Computed values

A Zn atom (neighbours O at 1.92, 1.94 and 2.14 Å; H at 1.62 Å; nearest metal Zn at 2.66 Å; 1.62 Å from the defect) at interstitial H (charge -1; as H on metal; nearest metals Zn at 1.6 Å, Zn at 1.9 Å, Zn at 2.1 Å, Zn at 3.0 Å and Zn at 3.1 Å) in amorphous In-Zn oxide (In:Zn = 1:5) was studied in r²SCAN (remark: such values missed their lab check; a learned potential made the glass; usually not the lowest form at this charge), where its QCC C_Q for Zn-67 equals 26.4 MHz and its quadrupolar asymmetry parameter ηQ equals 0.31.